Calculated properties

formula & symmetry & system & method & result \\
\hline
(100)-oriented FeB-type TiSi surface & - & 16.3 Å thin film & PBE & average DOS within approximately ±0.2 eV of the Fermi level 0.517 states/eV per atom \\
(100)-oriented AuGa surface & Pnma & 15.5 Å thin film & r2SCAN & average DOS within approximately ±0.2 eV of the Fermi level 0.311 states/eV per atom \\
(100)-oriented Li$_{4}$NiPdAs$_{4}$ surface & C2/m & 6.3 Å thin film & r2SCAN & average DOS within approximately ±0.2 eV of the Fermi level 0.191 states/eV per atom \\
Ta$_{2}$C & - & (10$\bar{1}$0)-oriented slab, around 8 Å in thickness & WC & average DOS within approximately ±0.2 eV of the Fermi level 0.860 states/eV per atom \\
(10$\bar{1}$0)-oriented Ti$_{2}$CN surface & R$\bar{3}$m & 3.5 Å thin film & r2SCAN & average DOS within approximately ±0.2 eV of the Fermi level 0.333 states/eV per atom \\
(11$\bar{2}$0)-oriented HfMoN$_{2}$ surface & P$\bar{6}$m2 & 8.8 Å thin film & PBEsol & average DOS within approximately ±0.2 eV of the Fermi level 0.452 states/eV per atom \\
(001)-oriented rutile VO$_{2}$ surface & P4$_{2}$/mnm & 7.0 Å thin film & PBEsol & average DOS within approximately ±0.2 eV of the Fermi level 0.469 states/eV per atom; degree of spin polarisation around E$_{F}$ 84.27 %; highest spin magnetic moment among all atomic sites 0.922 μB \\
TaVO$_{4}$ & Cmmm & - & vdW-DF & average DOS within approximately ±0.2 eV of the Fermi level 0.504 states/eV per atom; degree of spin polarisation around E$_{F}$ 91.38 %; highest spin magnetic moment among all atomic sites 1.713 μB \\